First-principles data

| Compound | Space group | Case | Functional | Remark | Result |
|---|---|---|---|---|---|
| orthorhombic HgS | No. 62 | - | rev-vdW-DF2 | - | harmonic average of the effective mass of holes over crystal directions 0.747 m₀ |
| PbHfS3 | R3c | - | GLLB-SC | - | harmonic average of the effective mass of holes over crystal directions 0.766 m₀ |
| trigonal Mg4STe3 | No. 156 | - | DFT-PBEsol | - | harmonic average of the effective mass of holes over crystal directions 0.509 m₀ |
| trigonal InAl5AsSb5 | No. 156 | - | DFT-r2SCAN | - | harmonic average of the effective mass of holes over crystal directions 0.184 m₀ |
| monoclinic C15H7Cl2N4O2 | No. 14 | - | rev-vdW-DF2 | - | harmonic average of the effective mass of holes over crystal directions 1.220 m₀ |
| tetragonal LiAgTlAlS4 | No. 82 | - | DFT-r2SCAN | - | harmonic average of the effective mass of holes over crystal directions 1.509 m₀ |
| GeSi5 | C222 | +3% biaxial strain in the (001) plane, other dimensions held | GFN1-xTB (tight binding) | - | harmonic average of the effective mass of holes over crystal directions 0.363 m₀; strain energy per atom 20.53 meV atom⁻¹; avg. in-plane stress (+ = tension) 4.412 GPa |
| tetragonal Ba3ZnAs2O | No. 123 | P = 0.5 GPa | DFT (LDA) | - | harmonic average of the effective mass of holes over crystal directions 0.254 m₀ |
| tetragonal Rb2SrF2I2 | No. 139 | - | PBEsol+D3(BJ) | - | harmonic average of the effective mass of holes over crystal directions 1.015 m₀ |
| tetragonal Mg5Se4Te | No. 87 | - | DFT (LDA) | - | harmonic average of the effective mass of holes over crystal directions 0.332 m₀ |
| monoclinic C4H6 | No. 12 | - | r²SCAN+rVV10 | doubtful | harmonic average of the effective mass of holes over crystal directions 1.319 m₀ |
| cubic CsPbCl3 | No. 221 | lattice parameters set to CsPbBr3 values | DFT-r2SCAN | - | harmonic average of the effective mass of holes over crystal directions 0.302 m₀ |